- Mn3Pt (P6_3/mmc, No. 194), (0001) slab, slab thickness = 6.0 Å: revPBE (remark: doubtful) N(E) within ~0.2 eV of EF 1.447 states/eV per atom
- WMo2N3 (P-6m2, No. 187), (11-20) slab, slab thickness = 5.7 Å: DFT (PBEsol) N(E) within ~0.2 eV of EF 0.420 states/eV per atom
- MnFe2 (P-3m1, No. 164), (0001) slab, slab thickness = 4.9 Å: DFT (PBE) N(E) within ~0.2 eV of EF 0.900 states/eV per atom, spin polarization around the Fermi energy -28.75 %, maximum local spin moment 2.748 μ_B
- Nb2VCN2 (I4/mmm), (001) surface, 6.7 Å film: DFT (PBE) N(E) within ~0.2 eV of EF 0.624 states/eV per atom
- ZrTiN2 (Pmmn, No. 59), (010) slab, slab thickness = 8.8 Å: LDA (VWN) N(E) within ~0.2 eV of EF 0.426 states/eV per atom
- RuNiGe2 (P2_1, No. 4), (001) slab, slab thickness = 9.5 Å: revPBE N(E) within ~0.2 eV of EF 0.585 states/eV per atom
- La2Sb (I4/mmm, No. 139), (100) slab, slab thickness = 6.9 Å: DFT (PBEsol) N(E) within ~0.2 eV of EF 1.510 states/eV per atom
- GaSb (I-4m2, No. 119), (100) slab, slab thickness = 8.2 Å: LDA (VWN) N(E) within ~0.2 eV of EF 0.443 states/eV per atom